DFT results

r2SCAN run on SrMg4SO4 in C2/m finished: enthalpy of formation = -2.51 eV/atom
mBEEF run on HfRu3B in Pm-3m finished: enthalpy of formation = -0.53 eV/atom
r2SCAN run on NiSiP in F-43m finished: enthalpy of formation = -0.12 eV/atom
r2SCAN run on MgVCl6 in R-3 finished: enthalpy of formation = -1.59 eV/atom
SOGGA11 run on Sc2HfPt3 in Immm finished: enthalpy of formation = -1.28 eV/atom
r2SCAN run on AgScS2 in P3m1 finished: enthalpy of formation = -1.43 eV/atom
PET-OMat-S (machine-learned potential) run on ZrZnGa in F-43m finished: enthalpy of formation = -0.16 eV/atom
LDA run on Pb4CoCuAg2N2 in I4/mmm (remark: doubtful: it includes the strain energy of another functional's geometry) finished: enthalpy of formation = 0.26 eV/atom
HSE06 run on Ga3AlSb4 in P3m1 (remark: doubtful: it includes the strain energy of another functional's geometry) finished: enthalpy of formation = -0.25 eV/atom
PBEsol run on Ca2Au2PSb in P3m1 finished: enthalpy of formation = -0.82 eV/atom
LDA run on K2OsO2Cl4 in I4/mmm finished: enthalpy of formation = -1.49 eV/atom
optB86b-vdW run on RbMg4Sb3 in P4/mmm finished: enthalpy of formation = -0.50 eV/atom
HSE06 run on MgAl2O4 in Imma (remark: doubtful: it includes the strain energy of another functional's geometry) finished: enthalpy of formation = -3.10 eV/atom; vs experiment: MgAl2O4 (spinel, Fd-3m): formation enthalpy -2299.3 kJ/mol (298 K)
SCAN+rVV10 run on ZrSn2S2Se4 in P3m1 finished: enthalpy of formation = -0.82 eV/atom
LDA run on Zr3MoC2N2 in P-6m2 finished: enthalpy of formation = -1.30 eV/atom
r2SCAN+D3(BJ)-ATM run on Sr2LuBiO6 in C2/m (remark: doubtful: it includes the strain energy of another functional's geometry) finished: enthalpy of formation = -2.72 eV/atom